Simulation summary

crystal, system, functional, As-S internuclear distance [Å]
gaseous AsS, name: arsenic monosulfide, ωB97X-D3(BJ), 1.995